Within r²SCAN, Te-doped t-HfO2 (P42/nmc, 12.5% Te on cation sites) (relaxed lattice parameters and positions (zero stress), one Hf28Te4O64 SQS, no configurational averaging) (remark: not checked against measurements; the tetragonal cell is distorted, and is tetragonal only on average) is found to have a shortest edge of the pseudocubic cell of 5.105 Å, a middle edge of the pseudocubic cell of 5.165 Å and a longest edge of the pseudocubic cell of 5.301 Å. Within B2GP-PLYP-D3(BJ)//ωB97X-D3(BJ), dissociative electron attachment to gas-phase RuOCl yielding Cl⁻ and RuO (remark: not checked against measurements; a ground state's spin is unsure) is found to have a thermochemical threshold energy at 0 K of 0.08 eV. the short-circuited Ni/o-ZrO2/Ni heterostructure (polar Pca2_1 phase, all layers (111)-oriented) (6 cation layers, mismatch taken up by straining the fcc Ni, abrupt interfaces, no domain walls, P = 0 taken at cubic fluorite) was studied in r²SCAN+rVV10 (remark: not checked against measurements), where its out-of-plane zero-field polarization of the structure in the film's middle (counted from cubic fluorite) equals 33.1 μC/cm², its electric displacement field in the film's middle equals 33.5 μC/cm², its out-of-plane strain in the film's middle (relative to the bulk at the same in-plane lattice) equals 0.0 % and its mean out-of-plane polar cation-anion offset in the bulk equals 0.17 Å. Within transition-state theory on rev-vdW-DF2//r²SCAN+rVV10, the reaction [C4H9S]* + Mo(C6H6)2 → [C4H9S]Mo(C6H6)* + C6H6 at a full inhibitor layer of butanethiol (bound by BuSH → C4H9S* + ½ H2; 5.9 per nm²), less one molecule per cell, on bare Mo(110) (1.54 nm² cell, gas at 10 Pa) (remark: not checked against measurements; from a constrained structure, not a true saddle; its electronic state is in doubt; with estimated vibrations) is found to have a log10 of the rate constant of the reaction from the adsorbed state in s⁻¹ (250 °C) of -39.4. Within RPBE//rev-vdW-DF2, the reaction cyclo[CCCCH(O)CH]* → CCHCH(O)CC* on Ru(10-15) (remark: not checked against measurements) is found to have a reaction energy (each species adsorbed separately) of -0.62 eV. The reaction PH3(g) + CH3* → PH2* + CH4(g) (exchange with a surface group; the molecule's H atom bonds to the surface group's C atom, and the rest of the molecule stays on the surface) at a surface Ga atom on otherwise adsorbate-free GaAs(110) surface (As-H at a neighbouring site, 1.35 nm² periodic surface cell) was studied in transition-state theory on rev-vdW-DF2//r²SCAN+rVV10 (remark: not checked against measurements), where its log10 of the rate of crossing the barrier in s⁻¹ (from the gas at 1 Torr, per free site, 400 °C) equals -1.7, its log10 of the rate of crossing the barrier in s⁻¹ (from the gas at 1 Torr, per free site, 550 °C) equals -1.0, its log10 of the rate of crossing the barrier in s⁻¹ (from the gas at 1 Torr, per free site, 700 °C) equals -0.5, its log10 of the rate constant of crossing the barrier in s⁻¹ (from the adsorbed state, 400 °C) equals 3.8, its log10 of the rate constant of crossing the barrier in s⁻¹ (from the adsorbed state, 550 °C) equals 5.2 and its log10 of the rate constant of crossing the barrier in s⁻¹ (from the adsorbed state, 700 °C) equals 6.3. polar Pca2₁ Hf0.5Zr0.5O2 containing Sr on 3.12% of cation sites together with compensating O-site vacancies on 1.56% of O sites (relaxed lattice parameters and positions (zero stress), one Zr16Hf15SrO63 SQS, no configurational averaging) was studied in r²SCAN+rVV10, where its mean Bader charge of Sr equals 1.59 e, its mean Bader charge of Hf equals 2.73 e, its mean Bader charge of Zr equals 2.69 e and its mean Bader charge of O equals -1.36 e. Within rev-vdW-DF2 with spin-orbit coupling, a pair of In2S3 monolayers isostructural with α-In2Se3 and stacked as AbBcA (lower, fourfold side down) and BaCcB (upper, fourfold side up) (bottom-up stacking notation, uppercase anions, clamped-ion calculation with symmetric dual-gate doping and 300 K carriers, vacuum potentials extrapolated to the plane halfway between the outermost atoms and taken as top minus bottom) (remark: the same calculation in r2SCAN+rVV10 missed its lab check) is found to have an electrostatic potential step with 3×10¹³ electrons per cm² of 7.9 mV. Ni grown pseudomorphically on Ru(0001) was studied in RPBE (remark: the same calculation in r2SCAN+rVV10 missed its lab check on wetting), where its energy per atom to add monolayer 1 from the unstrained bulk metal (negative if it wets) equals -0.08 eV, its energy per atom to add monolayer 2 from the unstrained bulk metal equals 0.16 eV, its energy per atom to add monolayer 3 from the unstrained bulk metal equals 0.15 eV, its change in surface energy from the first monolayer, against the bulk metal equals -0.20 J/m², its binding energy per atom of the first monolayer against free atoms (positive if bound) equals 4.21 eV and its energy per atom to bury the first monolayer under the substrate's top layer equals 0.52 eV. gaseous WCl3Br⁺ (doublet, cation of: bromotrichlorotungsten) was studied in ωB97X-D3(BJ), where its zero-point energy equals 0.141 eV, its lowest harmonic wavenumber equals 79 cm-1 and its highest harmonic wavenumber equals 489 cm-1. The initial uptake of (2,4-dimethylpentadienyl)(ethylcyclopentadienyl)ruthenium after the inhibitor butanal (100 Pa; a layer with a one-molecule gap in each cell wherever it stays) on clean TiN(100) versus NH2/NH-terminated amorphous Si3N4 (4.3 and 4.3 nm⁻², respectively) (precursor pressure of 10 Pa) was studied in transition-state theory on rev-vdW-DF2//r²SCAN+rVV10 (no better than guessing on published processes) (remark: this method missed its lab check on sticking probabilities; first steps on ideal surfaces, not a film's selectivity; one patch of a glass that a learned potential made; the limits are for a further step that takes 1 s or no time; the slab has a lower form; this approach missed its lab check on selectivity; uptake on Si3N4 may be too low; uptake on TiN(100) may be too low), where its lower limit of log10 of the uptake rate on TiN(100) over that on Si3N4 (150 °C) equals -49.1 and its upper limit of log10 of the uptake rate on TiN(100) over that on Si3N4 (150 °C) equals -41.8. Within PBE0-D3(BJ)//ωB97X-D3(BJ), the gas-phase dissociative ionization e⁻ + MoMe(CO) → MoMe + CO⁺ + 2 e⁻ (remark: not checked against measurements) is found to have a thermochemical threshold energy at 0 K of 15.04 eV.